First-principles data

Within r2SCAN+D3(BJ), PtTiTe3S [P3m1] is found to have a heat of formation of -0.75 eV atom⁻¹.
ordered Mg0.75Zn0.25S0.5Se0.5 [R3m, No. 160] was studied in DFT-PBEsol, where its heat of formation equals -1.13 eV atom⁻¹.